First-principles data

- TiSn₄O₁₀(012) (P1̄), top layer 5 O, then 5 Sn, from the bulk band edges: DFT-HSE06 electron affinity 5.5 eV
- CuGaTeS(111̄) (Cc), top layer Te, then Ga, from the bulk band edges: DFT-r2SCAN electron affinity 3.9 eV
- SrSc₂S₄ (Pnma), N substituting for S (N_S), crystallographic site 4c, frac. coords. [0.09, 0.25, 0.57]: r²SCAN with HSE06 band edges (remark: further charges may be stable) no. of unpaired electrons for defect charge +2 1, no. of unpaired electrons for defect charge -1 0.00
- Li₂W₂O₇ (P1̄), Cl substituting for O (Cl_O), Wyck. 2i, x/a = 0.08, y/b = 0.71, z/c = 0.87: r²SCAN with HSE06 band edges full width at half maximum of the emission band at room temperature for hole capture at charge 0 0.64 eV
- Nd₂TeS₂(101̄0) (P3̄m1), top layer a half layer of Te, then NdS, from the bulk band edges: DFT-HSE06 (remark: 4f levels left out) electron affinity 3.5 eV
- ordered Hf₀.₅Zr₀.₅O₂ (P2₁), H in an interstitial position (Hᵢ), in the growth regime where the defect forms most readily: r²SCAN with HSE06 band edges (remark: further charges may be stable) defect formation energy at mid-gap 0.98 eV
- NiNb₃Se₆(101̄0) (P6₃22), top layer a half layer of Nb₂Se₄, then NiNb₂Se₄: DFT-r2SCAN work function φ 5.3 eV
- Ag₃SbSe₄ (Pmn2₁), Cr substituting for Sb (Cr_Sb): r²SCAN+rVV10 with HSE06 band edges no. of unpaired electrons for defect charge +1 0.00, no. of unpaired electrons for defect charge 0 1, no. of unpaired electrons for defect charge -1 2
- Mg3Ni20P6 (Fm-3m): DFT-r2SCAN heat of formation -0.5 eV per atom
- Ba2Mn2OSe2F2 (I4/mmm), (103) surface, ending in MnO over Se, from the bulk band edges: DFT-HSE06 ionization potential (IP) 4.5 eV
- Ca₂HfSnN₄(101̄) (P2/m), top layer CaHfN₂, then N, from the bulk band edges: DFT-HSE06 ionization potential (IP) 4.1 eV
- Mg2ZnS3 (Cc), Fe on Mg's site, site 4a at 0 0.08 0: r²SCAN with HSE06 band edges no. of unpaired electrons for defect charge +1 5, no. of unpaired electrons for defect charge 0 4, no. of unpaired electrons for defect charge -1 3
- FeAlF₆(011̄2) (R3̄), top layer F, then 2 F: r²SCAN+U γ_surf 0.9 J/m^2
- Ca₃Cu₂Sn₂P₄ (P3̄m1): r²SCAN+rVV10 energy per unit area required to peel a layer from the bulk 23.8 meV/Å², exfoliation energy 30 meV/atom, exfoliation energy E_exf referenced to a more stable stacking sequence 30.8 meV/Å²
- Ag2GeO3 (P212121), Cl on O's site, site 4a at 0.15 0.92 0.96: r²SCAN with HSE06 band edges (remark: further charges may be stable) donor level (+1/0) above Ev 1.23 eV, donor ionization energy (+1/0) 0.08 eV
- Li₄Sr₃Si₂N₆(111̄) (C2/m), top layer Li, then LiSrN, from the bulk band edges: DFT-HSE06 electron affinity -0.3 eV
- β-Ga₂O₃ (C2/m), Zn substituting for Ga next to Ca substituting for Ga (Zn_Ga–Ca_Ga): DFT-HSE06 acceptor ionization energy (0/-1) 0.98 eV, acceptor level (0/-1) below Ec 3.20 eV, double acceptor level (-1/-2) above Ev 1.55 eV, double acceptor level (-1/-2) below Ec 2.64 eV
- paracelsian-type SrGa₂Si₂O₈(010), top layer O (out of 3 O), then GaSiO₂, 2 O (out of 3 O) and O: DFT-r2SCAN displacement of surface oxygen atoms away from the middle of the slab -0.66 Å
- NiSiGe (Ge fraction 0.5) (Pnma), random substitutional alloy: DFT-r2SCAN mixing enthalpy 10.5 meV/atom, mixing enthalpy interaction parameter 0.084 eV per shared site, density ρ 7.18 g cm⁻³, deviation from Vegard's law, (V − V_Vegard)/V_Vegard 0.2 %
- ZrTaS₄ (C2/m): r²SCAN+rVV10 mean atomic volume 21 Å3/atom
- Pb2ZrTiO6 (R3m), Fe on Ti's site, in the growth that favours it most: r²SCAN with HSE06 band edges (remark: further charges may be stable) defect formation energy at mid-gap 0.01 eV
- CdZn3Se4 (P-43m), N on Se's site, in the growth that favours it most: r²SCAN with HSE06 band edges energy of formation for net charge +1 with the electron chemical potential at the VBM 3.91 eV, energy of formation for net charge 0 with the electron chemical potential at the VBM 3.15 eV, energy of formation for net charge -1 with the electron chemical potential at the VBM 3.26 eV
- ordered AlSb₀.₂₅As₀.₇₅ (P4̄3m), O substituting for Sb (O_Sb): DFT-HSE06 (remark: further charges may be stable) transition level (+1/-1) above Ev 1.26 eV, transition level (+1/-1) below Ec 0.10 eV
- pyrochlore Tm₂Ti₂O₇, Tm-on-Ti antisite (Tm_Ti): DFT-HSE06 (remark: 4f levels left out) triple donor level (+3/+2) above Ev 0.19 eV, triple donor level (+3/+2) below Ec 4.22 eV, double donor level (+2/+1) above Ev 1.24 eV, double donor level (+2/+1) below Ec 3.17 eV, transition level (+1/-1) above Ev 1.30 eV, transition level (+1/-1) below Ec 3.11 eV
- Ag₂CdGeTe₂Se₂ (C2), Sr substituting for Ag (Sr_Ag): DFT-HSE06 donor level (+1/0) above Ev 0.79 eV, donor ionization energy (+1/0) 0.01 eV
- Ba₂MgGe₂O₇ (P4̄2₁m), F substituting for O (F_O), crystallographic site 4e, x/a = 0.36, y/b = 0.86, z/c = 0.73: r²SCAN with HSE06 band edges transition level (+1/-1) above Ev 3.89 eV, transition level (+1/-1) below Ec 1.63 eV
- anti-Ruddlesden-Popper Sr₄P₂O(101), top layer Sr, then P, from the bulk band edges: DFT-HSE06 electron affinity 0.9 eV
- CsLiHgTe₂ (I4̄m2), Hg-on-Cs antisite (Hg_Cs): DFT-HSE06 transition level (+1/-1) above Ev 0.41 eV, transition level (+1/-1) below Ec 1.09 eV
- Sr₃WO₆ (R3̄), O self-interstitial (Oᵢ): DFT-HSE06 double donor level (+2/+1) above Ev 0.69 eV, double donor level (+2/+1) below Ec 4.05 eV, donor level (+1/0) above Ev 1.41 eV, donor ionization energy (+1/0) 3.32 eV, transition level (0/-2) above Ev 2.78 eV, transition level (0/-2) below Ec 1.95 eV
- Lu0.625Sc0.375VO4 (I41/amd), random alloy: DFT-r2SCAN heat of formation -3.2 eV per atom
- SrNiRuO₆(021) (C2), top layer 2 O, then Ru, from the bulk band edges: DFT-HSE06 ionization potential (IP) 6.6 eV
- alpha-Al₂O₃ (R3̄c), Mg substituting for Al next to Hf substituting for Al (Mg_Al–Hf_Al): DFT-HSE06 total magnetic moment in charge state +1 1 μ_B, total magnetic moment in charge state 0 0 μ_B, total magnetic moment in charge state -1 1 μ_B, total magnetic moment in charge state -2 0 μ_B